DFT results

[r2SCAN+rVV10] Au6AlP3 (P-1): mass per unit volume = 12.02 g/cm3, E_compound − E_competing phases = 65 meV per atom, cohesive energy per atom = 3.86 eV per atom, N(E_F) = 0.19 per eV per atom
[r2SCAN+rVV10] KAuTe (Pmma): mass per unit volume = 6.13 g/cm3, cohesive energy per atom = 3.13 eV per atom
[r2SCAN+U] LaCuO3 (R-3c): mass per unit volume = 7.21 g/cm3, E_compound − E_competing phases = 14 meV per atom
[PBEsol+DMFT at 600 K with a fixed double counting, paramagnetic] ZrCo4Cd (F-43m), double counting: fixed, bands: pbesol, kelvin: 600: DMFT gap in the paramagnetic phase = 0.0 eV, ratio of the DMFT effective mass to the band mass = 1.78, DMFT Sommerfeld coefficient C_el/T per formula unit = 49.1 mJ/(mol K²), maximum persistent local moment μ_loc (one Cartesian component, paramagnetic DMFT) = 0.49 Bohr magnetons, largest single-axis instantaneous local moment from dynamical mean-field theory = 1.51 Bohr magnetons
[r2SCAN+rVV10] TlGaAs2(100) surface (I-42d): surface formation energy = 0.7 J/m^2
[DFT-r2SCAN] Sc3In2N5 (R-3m): E_compound − E_competing phases = 84 meV per atom, cohesive energy per atom = 5.35 eV per atom
[r2SCAN+rVV10] BiHg3SeS3Br (P213): mass per unit volume = 6.74 g/cm3, E_compound − E_competing phases = 152 meV per atom, cohesive energy per atom = 2.25 eV per atom
[r2SCAN+DMFT at 600 K with a fixed double counting] Ti4Ta7Mn (P4/mmm), double counting: fixed, bands: r2scan, kelvin: 600: magnetic-ion contribution to the states at the poorer edge of the DMFT gap (0 if there is no gap or a wide band sets it) = 0.00 %